Computed values

r2SCAN predicts that triclinic Ag24CoP24S23 (P1) has a ΔEf of -0.13 eV atom⁻¹.

DD-r2SCANH with spin-orbit coupling predicts that cubic In27SbP26 (F-43m) has a calculated band-gap energy of 1.37 eV.